First-principles data

Formula & Space group & Case & Functional & Remark & ω_max(Γ) [cm^-1] \\
\hline
Sr2HfH8 & C2/m & - & MACE-MPA-0 (machine-learned potential) & without LO-TO splitting & 1468 \\
CsInTlBi & R3m & - & DFT (PBEsol) & without LO-TO splitting & 92 \\
BiCZr6 & R-3, #148 & - & DFT (PBEsol) & without LO-TO splitting & 608 \\
C8H18N2O4 & C2/m, #12 & 3 GPa & HSE06+D3(BJ) & without LO-TO splitting & 3204 \\
BaSBr & C2/m & - & PET-MAD-S 1.6 (machine-learned potential) & without LO-TO splitting & 457 \\
CsRb3P2Br10 & Pmm2 & - & DFT (PBEsol) & without LO-TO splitting & 377 \\
C12H12S4 & P21/c & at 6 GPa & SevenNet-0+D3(BJ) (machine-learned potential) & without LO-TO splitting & 3032 \\
Cs2AgSnBr5Cl & I4mm & - & DFT (PBEsol) & without LO-TO splitting & 205 \\